Computed values

[DFT (r2SCAN)] a-InGaZnO₄ (low density, 5.24 g/cc), O atom (bonded to 1 In, 1 Ga and 1 Zn; 3.26 Å from the defect) at interstitial H (charge +1; as a hydroxyl; nearest metals Zn at 2.6 Å, Zn at 2.6 Å, In at 2.8 Å, In at 2.9 Å and Ga at 3.2 Å) (remark: not checked against measurements; a learned potential made the glass; without the cell's charged background, about 0.2 eV higher per unit of positive charge; with the core hole its sign may differ): initial-state contribution to the O 1s binding energy shift from the average over O atoms in the defect-free film = -0.42 eV, change in the atom's initial-state O 1s binding energy on introducing the defect = -0.04 eV
[ωB97M-V/C-PCM//B3LYP-D4] aqueous cleavage of the Si-N bond of Si(NH2)3-NHSiH3 (a cluster model of silicon nitride) by HO2⁻ (keeping its O-O bond), extra explicit waters: 3, etchant: 1 M, mechanism: associative (remark: this method missed its lab check; ωB97M-V's Si-N barriers are far below those from measured etch rates): Δ‡G at 25 °C (greatest increase from the reactants or any preceding local minimum) = 68.3 kJ mol⁻¹, log10(k_Eyring/s⁻¹) per bond at 25 °C with 1 mol/L etchant = 0.8
[RPBE//rev-vdW-DF2] reaction Hacac* → acac* + H* on Al/Sc-terminated Al3Sc(111), Hacac: acetylacetone (enol), acac: acetylacetonate (remark: not checked against measurements): ΔrE for separately adsorbed species = -1.24 eV
[DFT (r2SCAN)] non-crystalline In–Ga–Zn oxide with [In]:[Ga]:[Zn] = 5:1:6, Zn atom (bonded to 5 O; 3.82 Å from the defect) at an O vacancy holding two H (charge 0; as two H on metals; the missing O was bonded to 2 In and 1 Ga; nearest metals Ga at 1.8 Å, In at 2.1 Å, Zn at 3.0 Å, In at 3.2 Å and Zn at 3.4 Å) (remark: not checked against measurements; a learned potential made the glass; includes a lasting rearrangement of the glass; with the core hole its sign may differ): initial-state contribution to the Zn 1s binding energy shift from the average over Zn atoms in the defect-free film = -0.07 eV, change in the atom's initial-state Zn 1s binding energy on introducing the defect = 0.10 eV
[r2SCAN on HSE06 geometries] wurtzite GaN, Fe-for-Ga substitution paired with interstitial H, charge 0, spin 2, about Cs symmetry, nucleus: Ga with 4 N at 1.92 to 1.96 Å, 3.25 Å from the atom with the most spin, mean of 2 alike (remark: the isotropic part lacks core polarization; in a test radical the isotropic part was over 25% off the all-electron value): Fermi contact term for ⁶⁹Ga = 18.5 MHz, dipolar hyperfine coupling T(⁶⁹Ga) (A∥ = A_iso + 2T) = 1.30 MHz
[r2SCAN+rVV10] reconstructed fluorinated rutile TiO₂(110) surface bearing both bridging and terminal F, with 3.5 HF adsorbed per nm², 1.15 nm² supercell (remark: a rebuilt layer, which a real surface needn't reach; sensitive to the slab's thickness): mean net atomic charge (Bader) of added F with 1 Ti neighbors = -0.64 e, average F–Ti distance for added F with 1 bonded Ti neighbours = 1.799 Å
[r2SCAN molecular dynamics] clean Al(111) surface after addition of 4.8 Cl/nm², recoil ejection of Cl from the surface, single trajectory, topmost Cl bonded to 1 surface Al atom and given 6.594 eV of kinetic energy along the outward normal, 0.83 nm² supercell, T = 0 K: restoring force on the chlorine atom at t = 9.07 fs = 3.10 eV/Å, restoring force on the chlorine atom at t = 19.7 fs = 2.71 eV/Å, restoring force on the chlorine atom at t = 32.45 fs = 2.07 eV/Å, restoring force on the chlorine atom at t = 45.23 fs = 1.24 eV/Å, restoring force on the chlorine atom at t = 63.21 fs = 0.68 eV/Å, restoring force on the chlorine atom at t = 80.18 fs = 0.40 eV/Å
[transition-state theory on r2SCAN+rVV10] clean (0001) surface of cobalt, reaction BuPO3H2 → O2P(OH)Bu* + H* (by O-H scission; BuPO3H2 = butylphosphonic acid), 1.47 nm² periodic slab, gas held at 10 Pa (remark: this method missed its lab check on sticking probabilities; assumes that the H is carried off): log10 of the net rate per site in s⁻¹ at 150 °C, ignoring competing reactions = 4.3, log10 of the net rate per site in s⁻¹ at 250 °C, ignoring competing reactions = 4.3, log10 of the net rate per site in s⁻¹ at 350 °C, ignoring competing reactions = 4.3, log10 of the net rate per site in s⁻¹ at 450 °C, ignoring competing reactions = 4.2
[harmonic transition-state theory on rev-vdW-DF2] reaction MoCp2Cl2* + O* → Mo(cyclo[CCHCHCHCH])CpCl2* + OH* on Mo(110) (remark: this method missed its lab check on barriers; the path may rise further; the barrier may be far too high, as the path may not begin at the reactant's lowest pose; only an estimate, as no saddle converged; further bonds break past the saddle): log₁₀(k1/s⁻¹), forward step, per site with θ = 1 for each adsorbed reactant, T = 200 °C = 3.3, log₁₀(k1/s⁻¹), forward step, per site with θ = 1 for each adsorbed reactant, T = 300 °C = 4.9, log₁₀(k1/s⁻¹), forward step, per site with θ = 1 for each adsorbed reactant, T = 400 °C = 6.0, log10 kb (s⁻¹ per site, unit coverages) at 300 °C = -18.3
[RPBE-D3//r2SCAN+rVV10] AlCl₃ adsorbed on an amorphous SiO₂ surface carrying 4.1 F per nm², molecular adsorbate, areal density 0.69 nm⁻² (remark: not checked against measurements; one small patch, and a learned potential made the glass; counts from the monomer, though the vapour can be largely dimers; the surface is metastable, as it has a lower form): binding energy to the surface (negative if bound) = -0.64 eV
[ωB97X-D3(BJ)] gaseous SeCl3, name: selenium trichloride: q_Hirshfeld(Se) = 0.37 e, algebraically smallest Hirshfeld charge of an individual chlorine atom = -0.17 e, most positive Cl net atomic charge by Hirshfeld partitioning = -0.02 e, integrated spin density on the Se atom (Hirshfeld partitioning) = 0.48, minimum stockholder (Hirshfeld) spin population at an individual Cl atom = 0.05, maximum Hirshfeld spin population on a single Cl atom = 0.23
[RPBE on r2SCAN+rVV10 geometries] zero-bias MIM junction of FE Hf₀.₅Zr₀.₅O₂(001) (Pca2_1) with Zr(0001) on both sides, cation-ordered monodomain film of 8 cation layers, hcp Zr electrodes strained to the film lattice, sharp interfaces, P relative to cubic fluorite (remark: the same calculation in HSE06 missed its lab check; the electrode is strained by up to 6.6%; an electrode reconstructed): n-type Schottky barrier with polarisation pointing away from the interface = 0.76 eV, Schottky barrier for electrons ΦBn (P toward the contact) = 1.20 eV, EF − EV at the interface that the polarisation points away from = 3.39 eV, hole injection barrier at the electrode to which the polarization points = 2.95 eV
[r2SCAN+rVV10] bare Si(100), with buckled dimers (p(2×2)), F atom (in C4F6, which has no bond to the surface; bonded to C; F-C 1.30 Å; one of 2 alike) of reacted octafluorocyclobutane (split into C4F6 (with no bond to the surface) and 2 × F (on Si)), coverage 0.85 per nm² (remark: other products may be lower): height above the topmost non-hydrogen atom of the adsorbate-free surface = 4.6 Å
[DFT (LDA)] strontium-doped ZrO₂ in the polar Pca2_1 phase, Sr on 6.25% of cation sites with compensating V_O on 3.12% of O sites, (001) layer biaxially strained by -2%, one Zr₃₀Sr₂O₆₂ quasirandom cell, no configurational averaging (remark: not checked against measurements): mean static relative permittivity at constant strain = 24.4, static dielectric constant perpendicular to the film plane at constant strain = 29.2, tr(ε∞)/3 = 5.37, static dielectric constant along the long a axis at fixed strain = 20.4, κ along b (static, fixed strain) = 23.7, κ along the polar axis c (static, fixed strain) = 29.2
[ωB97M-V//ωB97X-D3(BJ)] gaseous MoMe3, name: trimethylmolybdenum (remark: a ground state's spin is unsure; spin-contaminated): energy of the optimised anion relative to the vertically formed anion = -0.12 eV
[hybrid DFT (HSE06)] cubic SrTiO₃ (Pm3̄m, No. 221), Ni-for-Sr substitution, μi = μi(pure element) for every species (remark: a hybrid suits this metal reservoir poorly; not checked against measurements): formation energy for EF in the middle of the band gap = 5.25 eV, preferred defect charge q with the electron chemical potential at mid-gap = 0.00 e, formation energy at the VBM for charge state +2 = 3.91 eV, formation energy at the VBM for charge state +1 = 4.21 eV, formation energy at the VBM for charge state 0 = 5.25 eV, formation energy at the VBM for charge state -1 = 8.21 eV
[RPA@PBEsol//r2SCAN+rVV10] CO adsorbed on Si0.5Ge0.5(100)-(2×1), with one H on each dimer atom, coverage 0.82 per nm², intact (remark: not checked against measurements; one random arrangement of the alloy; at best metastable, as a reacted form is lower in r2SCAN+rVV10): binding energy to the surface (negative if bound) = -0.07 eV
[hybrid DFT (HSE06)] hexagonal GeO₂, Zr-for-Ge substitution (remark: the carriers may be the host's own; a charge may not be stable): most positive thermodynamically stable charge state = 2 e
[harmonic transition-state theory on optB88-vdW//rev-vdW-DF2] AlF* → Al* + F* on Al-terminated Al₃Ta(110) (remark: the same calculation in rev-vdW-DF2 missed its lab check on barriers): 200 °C forward rate constant, log10(k/s⁻¹) = 11.9, 300 °C forward rate constant, log10(k/s⁻¹) = 11.9, 400 °C forward rate constant, log10(k/s⁻¹) = 11.9, log10 kb (s⁻¹ per site, unit coverages) at 300 °C = 10.6, log10 of the reactive sticking coefficient at 300 °C = 0.0
[transition-state theory on rev-vdW-DF2//r2SCAN+rVV10] clean (0001) surface of ruthenium, reaction HfI4 → HfI3* + I* at a full inhibitor layer of acetylacetone (enol) (bound by Hacac → C5H7O2* + ½ H2; 2.5 per nm²), less one molecule per cell,, 1.57 nm² periodic slab, gas held at 10 Pa (remark: not checked against measurements; from a constrained structure, not a true saddle; the inhibitors move aside, over an unknown barrier; with estimated vibrations): log10 of the net rate per site in s⁻¹ at 150 °C, ignoring competing reactions = 4.0, log10 of the net rate per site in s⁻¹ at 250 °C, ignoring competing reactions = 3.9, log10 of the net rate per site in s⁻¹ at 350 °C, ignoring competing reactions = 3.9
[PBEsol ΔSCF on r2SCAN+rVV10 geometries] pristine copper (111) substrate, surface Cu atom (bonded to 9 Cu, and to Si of the adsorbate; level with the adsorbate-free surface's top heavy atom; one of 2 alike) beside reacted SiMe2Cl2 (split into C2H6ClSi (on Cu) and Cl (on Cu)), coverage 1.14 × 10¹⁴ cm⁻² (remark: its lab check passed, but had no case like this; other products may be lower): Cu 2p3/2 binding energy (referenced to the Fermi level, calibrated to one measured line) = 932.85 eV, EB(Cu 2p3/2) − EB(substrate Cu 2p3/2) = 0.04 eV
[B3LYP-D4/C-PCM] third transition state in the aqueous cleavage of the Si-N bond of Si(NH2)2F-NHSiH3 (a cluster model of silicon nitride) by water (helped by F⁻), 3 further explicit waters, etchant at 1 mol/L, associative path; at this point: 2 H transfers: Si(central)–N(leaving) bond length = 1.930 Å, magnitude of the unstable-mode frequency = 552 cm-1
[LAK on r2SCAN geometries] non-crystalline In–Ga–Zn oxide with [In]:[Ga]:[Zn] = 1:3:6, Ga atom (bonded to 4 O at 1.84 to 1.87 Å), pristine structure from quench run 4 (remark: such values missed their lab check; a learned potential made the glass): C_Q (e²qQ/h) of ⁷¹Ga = -8.9 MHz
[PBE0-D3(BJ)] gas-phase reaction Te(SiMe3)2 → Te(SiMe3) + SiMe3 (remark: spin-orbit coupling is treated only roughly): bond dissociation enthalpy, ΔH_298 = 283.9 kJ mol⁻¹, reaction entropy at a temperature of 298 K and a pressure of 1 bar = 184 J/(mol K)